Computed values

Calculations on Al(N(CH3)2)2Cl(ads) on aluminum/iridium-terminated IrAl(110) with optB88-vdW//rev-vdW-DF2 (remark: the same calculation in rev-vdW-DF2 missed its lab check on binding energies) yield a ΔG_ads (harmonic approximation, 200 °C, 10 Pa) of -1.54 eV, a ΔG_ads (harmonic approximation, 300 °C, 10 Pa) of -1.22 eV and a ΔG_ads (harmonic approximation, 400 °C, 10 Pa) of -0.91 eV. Calculations on the WOCl2 adsorbate on W(110) with RPBE//rev-vdW-DF2 (remark: the same calculation in rev-vdW-DF2 missed its lab check on binding energies; may be bound too weakly, as this method favours another spin; some starts fell apart, so it may be short-lived) yield a ΔG_ads (harmonic approximation, 200 °C, 10 Pa) of -2.29 eV, a ΔG_ads (harmonic approximation, 300 °C, 10 Pa) of -1.99 eV and a ΔG_ads (harmonic approximation, 400 °C, 10 Pa) of -1.70 eV. With r2SCAN+rVV10//rev-vdW-DF2, we obtain for surface-bound AlBrCl2 on aluminum-terminated Al3Ta(110) (remark: the same calculation in rev-vdW-DF2 missed its lab check on binding energies) a ΔG_ads (harmonic approximation, 200 °C, 10 Pa) of -1.15 eV, a ΔG_ads (harmonic approximation, 300 °C, 10 Pa) of -0.89 eV and a ΔG_ads (harmonic approximation, 400 °C, 10 Pa) of -0.63 eV. With rev-vdW-DF2, we obtain for the HF adsorbate on Pt(111) (remark: this method missed its lab check on binding energies) a ΔG_ads (harmonic approximation, 200 °C, 10 Pa) of 0.67 eV, a ΔG_ads (harmonic approximation, 300 °C, 10 Pa) of 0.84 eV and a ΔG_ads (harmonic approximation, 400 °C, 10 Pa) of 1.00 eV. Calculations on adsorbed Cl atom on RhAl(110) with mixed Al–Rh termination with RPBE//rev-vdW-DF2 (remark: the same calculation in rev-vdW-DF2 missed its lab check on binding energies) yield a ΔG_ads (harmonic approximation, 200 °C, 10 Pa) of -2.01 eV, a ΔG_ads (harmonic approximation, 300 °C, 10 Pa) of -1.81 eV and a ΔG_ads (harmonic approximation, 400 °C, 10 Pa) of -1.61 eV. With rev-vdW-DF2, we obtain for the Mo(C6H6)2 adsorbate on Mo(111) (remark: this method missed its lab check on binding energies) a ΔG_ads (harmonic approximation, 200 °C, 10 Pa) of -0.26 eV, a ΔG_ads (harmonic approximation, 300 °C, 10 Pa) of -0.01 eV and a ΔG_ads (harmonic approximation, 400 °C, 10 Pa) of 0.24 eV. Calculations on the Zn(C2H5)(hfac) species adsorbed on a (0001)-oriented ruthenium surface (hfac: hexafluoroacetylacetonate) with rev-vdW-DF2 (remark: this method missed its lab check on binding energies) yield a ΔG_ads (harmonic approximation, 200 °C, 10 Pa) of -1.43 eV, a ΔG_ads (harmonic approximation, 300 °C, 10 Pa) of -1.11 eV and a ΔG_ads (harmonic approximation, 400 °C, 10 Pa) of -0.79 eV. Calculations on the CH3CH2CH3 adsorbate on Ir(211) with optB88-vdW//rev-vdW-DF2 (remark: the same calculation in rev-vdW-DF2 missed its lab check on binding energies) yield a ΔG_ads (harmonic approximation, 200 °C, 10 Pa) of 0.50 eV, a ΔG_ads (harmonic approximation, 300 °C, 10 Pa) of 0.73 eV and a ΔG_ads (harmonic approximation, 400 °C, 10 Pa) of 0.95 eV. Calculations on adsorbed SiI3OC(CH3)(CHC(CH3)(O)) on NiSi2(111) with Si termination with optB88-vdW//rev-vdW-DF2 (remark: the same calculation in rev-vdW-DF2 missed its lab check on binding energies; a lower, chelated state may have been missed) yield a ΔG_ads (harmonic approximation, 200 °C, 10 Pa) of -0.59 eV, a ΔG_ads (harmonic approximation, 300 °C, 10 Pa) of -0.26 eV and a ΔG_ads (harmonic approximation, 400 °C, 10 Pa) of 0.06 eV. With optB88-vdW//rev-vdW-DF2, we obtain for adsorbed HCN on the Si-terminated (011) facet of IrSi (axes chosen so that b < a < c) (remark: the same calculation in rev-vdW-DF2 missed its lab check on binding energies) a ΔG_ads (harmonic approximation, 200 °C, 10 Pa) of 0.11 eV, a ΔG_ads (harmonic approximation, 300 °C, 10 Pa) of 0.36 eV and a ΔG_ads (harmonic approximation, 400 °C, 10 Pa) of 0.62 eV. Calculations on AlH2(N(CH3)2) adsorbed at the Al/Co-terminated (110) face of CoAl with r2SCAN+rVV10//rev-vdW-DF2 (remark: the same calculation in rev-vdW-DF2 missed its lab check on binding energies; the slab's lower magnetic state isn't used) yield a ΔG_ads (harmonic approximation, 200 °C, 10 Pa) of -2.88 eV, a ΔG_ads (harmonic approximation, 300 °C, 10 Pa) of -2.64 eV and a ΔG_ads (harmonic approximation, 400 °C, 10 Pa) of -2.40 eV. Calculations on CH3 adsorbed on Si/Ti-terminated C54-TiSi2(131) (axes a < b < c) with RPBE//rev-vdW-DF2 (remark: the same calculation in rev-vdW-DF2 missed its lab check on binding energies) yield a ΔG_ads (harmonic approximation, 200 °C, 10 Pa) of -0.54 eV, a ΔG_ads (harmonic approximation, 300 °C, 10 Pa) of -0.29 eV and a ΔG_ads (harmonic approximation, 400 °C, 10 Pa) of -0.05 eV.